Compound  Symmetry  System  observed  Theory  Remark  Result
Ba-Pd-Zn compound BaPdZn₂  R3m  -  -  MACE-MPA-0 (machine-learned potential)  without LO-TO splitting  ω_max(Γ) 172 1/cm
Cd3ZnS3Se  Cm  Cu substituting for Zn, 1 in 4  -  r2SCAN  -  a 15.32 Å; b lattice parameter 4.069 Å; cell parameter along the c axis 7.100 Å; average bond length at the dopant site (4 nearest neighbors) 2.370 Å; relative change in volume per atom -0.719 %
stannite Cu₂HgGeS₄  -  -  Cu2HgGeS4 (high-temperature orthorhombic, Pmn21): band gap 1.6 eV  HISS  -  theoretical maximum bandgap in the neighbourhood of the Fermi energy 1.548 eV; theoretical E_LUMO − E_HOMO 1.548 eV
Ti-Ru-Cu compound Ti₃RuCu₂  P4/mmm  neutral Ru vacancy (VRu), 24-atom supercell, elemental reference states  -  SevenNet-l3i5 (machine-learned potential)  -  E_form 2.76 eV
Cs₂NH₅  Cm  neutral H vacancy (VH) (site 1 of 4), cell size N_atoms = 32  -  optB86b-vdW  -  total spin moment per cell 1 Bohr magnetons; largest local spin magnetic moment μ_spin 0.025 Bohr magnetons
potassium strontium bromide (KSrBr₃)  R-3  neutral Sr vacancy (VSr), 30-atom supercell, elemental reference states  -  PBEsol  -  E_form 7.35 eV
Ti₄Nb₃C₃N₄  I4mm  -  -  r2SCAN  -  density of states N(E) averaged over approximately EF ± 0.4 eV 0.390 states/eV per atom
HfTi2Al2  -  (100) film, about 7 Å thick (on the ordered crystal's own axes), with Ga for the outermost Al  -  HSE12s  -  theoretical electronic band gap 0.00 eV
titanium vanadium carbide (Ti₂V₂C₃)  C2/m  (010) face, 7.5 Å thick layer  -  HSE06  -  density of states N(E) averaged over approximately EF ± 0.2 eV 0.264 states/eV per atom
yttrium copper telluride (Y₂CuTe)  -  (010) film, ca. 11 Å thick, in the ordered crystal's own setting, outermost Te sites occupied by S  -  vdW-DF  -  E_vac − EF 2.90 eV
zirconium oxide (Zr₃O)  -  (10-10) film, roughly 8 Å in thickness, outermost O sites occupied by S  -  HSE06  doubtful: this k-mesh is coarse for a metal  E_vac − EF 3.16 eV
tin platinum sulfide (SnPt₃S₈)  P2/m  -  -  HSE06+D3  -  theoretical electronic band gap 1.90 eV
Co2PtNi3  Amm2  -  -  r2SCAN  -  V/N 11.6 Å³ per atom
Cu3Au-type NbIr₃  -  Pb-on-Ir substitution (PbIr), 1 in every 24 substituted  -  rev-vdW-DF2  -  density of states N(E) averaged over approximately EF ± 0.4 eV 0.434 states/eV per atom
Mg-Rh compound Mg₂Rh  Cmcm  (001) face, 13.4 Å thick layer  -  HSE06  -  density of states N(E) averaged over approximately EF ± 0.2 eV 0.281 states/eV per atom
lanthanum tin telluride (La₅SnTe₄)  I4/m  (100) face, 10.2 Å thick layer  -  MACE-MPA-0 (machine-learned potential)  -  surface energy γ 0.66 J/m2